DFT results

compound & case & theory & remark & surface distortion energy [eV] & adsorbate contribution to the deformation energy [eV] & interaction energy of the deformed adsorbate and surface [eV] & nonlocal dispersion contribution to the adsorption energy [eV] & change in zero-point energy upon adsorption [eV] & ω$_{max}$ of the adsorbate (harmonic) [cm^-1] \\
\hline
NF3 adsorbed on α-cristobalite SiO2(101) with 2.4 OSiMe3 and 2.4 OH per nm² & coverage 0.61 per nm², intact & r2SCAN+rVV10 & one of several forms of this termination; at best metastable, as a reacted form is lower in r2SCAN+rVV10 & 0.01 & 0.00 & -0.32 & -0.24 & 0.02 & 1033 \\